DFT (LDA) gives PbCdTe2 (P3m1) (external pressure of 2 GPa) a hole mass (harmonic mean over directions) of 0.362 m_e.
rev-vdW-DF2 predicts that ordered W0.5Mo0.5Te2 (P-6m2) ((0001)-plane biaxial strain: +0.5%) (remark: doubtful) has a hole mass (harmonic mean over directions) of 1.364 m_e.
DFT (LDA) gives BiSbSe3 (C2) (remark: doubtful) a hole mass (harmonic mean over directions) of 0.503 m_e.
DFT-PBE gives Ba3HfTi2O9 (P4/mmm) (+2% uniaxial deformation along [001], cell otherwise fixed) a hole mass (harmonic mean over directions) of 1.822 m_e, an energy relative to the unstrained cell of 4.384 meV/atom and a uniaxial stress, positive in tension of 5.333 GPa.
AM05 gives Be2TeS (P-4m2) a hole mass (harmonic mean over directions) of 0.319 m_e, a shear modulus (Hill average) of 51.72 GPa, a Young's modulus (Hill average) of 126.9 GPa, an elastic constant C11 of 156.7 GPa and an elastic constant C12 of 24.94 GPa.
DFT-PBEsol predicts that ordered Sn0.75Si0.25O2 (R-3) ((0001)-plane biaxial strain: -0.5%) (remark: doubtful) has a hole mass (harmonic mean over directions) of 2.806 m_e.
DFT-PBEsol gives ordered Sn0.5Ge0.5O2 (Cmmm) a hole mass (harmonic mean over directions) of 1.392 m_e.
DFT-PBEsol predicts that ScGa3Al2P6 (P3m1) has a hole mass (harmonic mean over directions) of 0.396 m_e.
DFT-PBE predicts that Li4Br3Cl (Pm-3m) has a hole mass (harmonic mean over directions) of 1.172 m_e.
DFT (LDA) predicts that ScAgO2 (R3m) (remark: doubtful) has a hole mass (harmonic mean over directions) of 3.402 m_e.
optB88-vdW gives InGaS2 (P-3m1) a hole mass (harmonic mean over directions) of 0.234 m_e.
r²SCAN+rVV10 gives titanium orthosilicate (Cmmm) a hole mass (harmonic mean over directions) of 1.772 m_e.